Calculated properties

formula; theory; result
interstitial S in the amorphous film of an a-Ti0.50(Si,Ge)0.50/Si0.5Ge0.5 contact (site 3, 3 Ti, 1 Ge and 3 Si neighbors, sample 10); r2SCAN (VASP, unrelaxed); "segregation energy relative to the bulk 2.39 eV; ΔSBH for electrons -0.02 eV"
Si diffusion step in model A of non-crystalline SiO2 (O-Si⁴⁺-O route around site 30, Si-O-Si bridges at 127° and 132°); PET-MAD (a learned potential); energy difference for the hop (final minus initial) 1.07 eV
Al_Si at the a-Ti0.62(Si,Ge)0.38/Si0.5Ge0.5 contact (sample 2, plane 2, site 1, neighbours: 2 Ge, 2 Si); r2SCAN meta-GGA; "excess volume introduced by the dopant -3.51 Å^3; energy remaining after the dopant is removed -0.035 eV; unrecovered volume change after removing the dopant (magnitude) 1.6 Å^3"
Σ = 11 (332) boundary in tungsten with P replacing the host atom at its most spacious site plus interstitials B at position 2 and O at position 3; LDA (SIESTA, on a learned potential's structure, single-ζ); resistance-area product 1.508 fΩ m²
Sn_Si impurity at film site 22 in wide sample 4 of the Si/a-Ti0.50Si0.50 interface (local coordination 8 Ti + 2 Si); HSE06+SOC; "segregation energy relative to the bulk 0.58 eV; ΔSBH for electrons -0.009 eV"
In-doped a-Ti0.50Si0.50/Si contact (wide sample 4, dopant on Si site 5 in plane 1, coordination: 3 Ti + 2 Si); r2SCAN meta-GGA; "excess volume introduced by the dopant 10.2 Å^3; energy remaining after the dopant is removed 0.00075 eV; unrecovered volume change after removing the dopant (magnitude) 0.037 Å^3"
oxygen on the (110) face of molybdenum subjected to +2% strain; r2SCAN (our DFT code, free layers: 2, k points: 12, layers: 4); "oxygen adsorption energy (θ = 1/4 ML) -4.49 eV; differential O adsorption energy from 1/4 to 1/2 ML -4.22 eV"
gallium in place of silicon on the film side of the interface between amorphous Ti0.50(Si,Ge)0.50 and the underlying Si0.5Ge0.5 (site 11, surrounded by 7 Ti and 2 Si, sample 7); r2SCAN meta-GGA; "excess volume introduced by the dopant 1.99 Å^3; energy remaining after the dopant is removed -0.00028 eV; unrecovered volume change after removing the dopant (magnitude) 0.29 Å^3"